First-principles data

DFT (PBEsol) gives Pb_Ti in hexagonal Nb3S6Ti (P6322) (site fraction 1/4) a lattice constant a of 5.722 Å, a lattice constant c of 12.92 Å, a mean distance from the doped site to its 6 nearest neighbours of 2.897 Å and a change in volume per atom of 5.096 %.

DFT (PBEsol) gives Mn_Ta in tetragonal TaZn3 (P4/mmm) (site fraction 1/8) a lattice constant a of 2.825 Å, a lattice constant c of 7.239 Å, a mean distance from the doped site to its 12 nearest neighbours of 2.753 Å and a change in volume per atom of -0.694 %.

DFT (PBEsol) gives Rb2MnF5 (P4/mmm) a lattice constant a of 6.001 Å and a lattice constant c of 4.155 Å. Measurements on it find a = 6.103, c = 4.14 Å (tetragonal, 298 K, X-ray diffraction).

r2SCAN+D3(BJ) gives trigonal ordered PtS0.25Se1.75 (P3m1) a lattice constant a of 3.705 Å and a lattice constant c of 20.92 Å.

r2SCAN+D3(BJ) predicts that rhombohedral BiNb9S17 (R3m) has a lattice constant a of 10.11 Å and a lattice constant c of 18.03 Å.

DFT (PBEsol) predicts that tetragonal Cu2Yb (I41/amd) has a lattice constant a of 5.179 Å, a lattice constant c of 6.929 Å, a density of 10.73 g/cm³, a mean distance to the nearest neighbour of 2.648 Å and a mean distance from Yb to its 16 nearest neighbours of 3.016 Å.

r2SCAN meta-GGA gives Br_Te (site 2 of 3) in monoclinic Pd3PtTe8 (C2/m) (site fraction 1/24) a lattice constant a of 10.62 Å, a lattice constant b of 8.112 Å, a lattice constant c of 8.784 Å, a mean distance from the doped site to its 3 nearest neighbours of 2.781 Å and a change in volume per atom of 0.425 %.

r2SCAN meta-GGA gives AlB2P2As (I-4m2) a lattice constant a of 3.453 Å, a lattice constant c of 15.22 Å, a density of 3.394 g/cm³, a mean distance to the nearest neighbour of 2.091 Å and a shortest distance between two atoms of 2.035 Å.